Simulation summary

Q: What does r2SCAN+rVV10//rev-vdW-DF2 give for the reaction CH3CHCH2* → CH3CHCH* + H* on Mo/Si-terminated tetragonal MoSi2(110) (remark: not checked against measurements)?
A: The reaction energy relative to isolated adsorbed species, without coadsorbate interactions is 0.37 eV.

Task: estimate the HSE06 at r2SCAN's lattice result for the complex formed by a substitutional Bi dopant and C at an interstitial site in elemental silicon (charge +1, Cs symmetry).
Answer: C–Si separation averaged over 2 neighbours of the defect's carbon atom (64-site supercell, single-k-point sampling) 1.745 Å

Q: What does ωB97M-V//ωB97X-D3(BJ) give for the gas-phase dissociative electron attachment e⁻ + WO2(OMe) → WO2⁻ + OCH3 (remark: not checked against measurements)?
A: The 0 K thermochemical threshold energy is 2.67 eV.

Q: What does HSE06 give for nitrogen substituting for oxygen in amorphous indium gallium zinc oxide (In:Ga:Zn = 1:4:1) (at an O site originally bonded to Ga at 1.87 Å, Ga at 2.10 Å, In at 2.18 Å) (remark: a learned potential made the glass; not checked against measurements, and a related check on crystals missed; one site in one model)?
A: The O vacancy filling energy relative to ½N2 (q = 0 empty, q = -1 filled, EF at the CBM, negative if exothermic) is 0.29 eV and the O vacancy filling energy relative to ½N2 (q = +2 empty, q = -1 filled, EF at the CBM, negative if exothermic) is 0.84 eV.